DFT results

Y6Al2SiS14 (#143) by r²SCAN → energy of formation -1.95 eV/atom
CsZnP (#129), Va_Zn (q = 0) center by r²SCAN → change of the net moment by a vacancy 0.00 μB
La4HfN5 (#79), Va_N (q = 0) center, N-rich by r²SCAN → defect formation energy 3.54 eV
Zr4N (#64), isolated Ag solute atom by r²SCAN → heat of solution of Ag 1.36 eV, heat of solution of Ag at saturation 1.64 eV, change of volume by one atom of Ag -5.5 Å³